## SSnTh (P4/nmm, no. 129), (101) facet
r²SCAN+rVV10 results
work function φ: 4.30 eV

## AgCuMg<sub>2</sub>Sb<sub>2</sub> (I-4c2, no. 120)
HSE06 results
computed smallest direct gap: 0.62 eV

## Ba2YbSc2S6 (C2/c)
r2SCAN results
bulk modulus B: 52 GPa

## zinc-blende SeZn (F-43m, no. 216)
HSE06 results
computed smallest direct gap: 2.42 eV
experiment: band gap 2.8 eV (cubic)

## S<sub>4</sub>W<sub>3</sub> (R-3, no. 148)
r2SCAN results
modulus of elasticity in shear: 30 GPa
E: 79 GPa

## As<sub>2</sub>Ge<sub>2</sub>Te<sub>5</sub> (P3m1, no. 156)
rev-vdW-DF2 results
density ρ: 6.18 g/cm3
E<sub>compound</sub> − E<sub>competing</sub> phases: 3 meV/atom
experiment: As2Ge2Te5 (trigonal, P-3m1): density 6.3 g/cm³ (X-ray density)

## BiPPb<sub>2</sub>Sn<sub>2</sub>Te<sub>4</sub> (Cm, no. 8), (101) facet
r2SCAN results
surface energy σ: 0.25 J/m²

## BeCuO<sub>2</sub> (P4<sub>2</sub>/mmc, no. 131), temperature: 300
r²SCAN+U results
four-phonon scattering fraction for heat-carrying modes at 300 K from the Boltzmann transport equation with r2SCAN+U: 4.1 %
mean free path at which the normalized cumulative κ<sub>ph</sub> reaches 0.5 at 300 K in r²SCAN+U BTE calculations: 65.1 nm

## anatase (O<sub>2</sub>Ti)
MPB, on r²SCAN with the gap of HSE06 results
minimum pitch between two waveguides at 450 nm: 548 nm

## Al<sub>9</sub>Be<sub>3</sub>C<sub>3</sub>N<sub>7</sub> (R3m, no. 160), temperature: 300
r²SCAN+rVV10 results
κ<sub>L</sub> along the highest-κ direction at 300 K (r2SCAN, BTE): 65.32 W/mK
average lattice thermal conductivity κ<sub>L</sub> at 300 K without isotope scattering (Boltzmann transport equation, r2SCAN): 57.15 W/mK
r2SCAN BTE 4ph share of heat-carrying phonon scattering at T = 300 K: 4.1 %
phonon mean free path at 50% cumulative lattice thermal conductivity at 300 K (BTE, r2SCAN): 85.0 nm
κ<sub>L</sub> along a at 300 K (BTE, r2SCAN): 65.32 W/mK
component of the lattice thermal conductivity tensor along b at 300 K (DFT-r2SCAN, BTE): 65.32 W/mK

## Br<sub>2</sub>OTa (C2/m, no. 12)
vdW-DF-cx results
density ρ: 6.50 g/cm3
E<sub>compound</sub> − E<sub>competing</sub> phases: -11 meV/atom

## BaN<sub>4</sub>SiW (P6<sub>3</sub>, no. 173)
r2SCAN results
enthalpy of formation: -1.12 eV/atom

## Zr4B2C2O (P-3m1)
PBEsol results
bulk modulus B: 228 GPa

## Be<sub>9</sub>Sb<sub>2</sub>SiTe<sub>8</sub> (P-4m2, no. 115)
r²SCAN+rVV10 results
cell volume per atom: 22.8 Å^3/atom

## BaMg2WN4 (P3121)
r2SCAN results
enthalpy of formation: -1.06 eV/atom

## Mo3C2 (R-3c)
r2SCAN results
modulus of elasticity in shear: 105 GPa
E: 283 GPa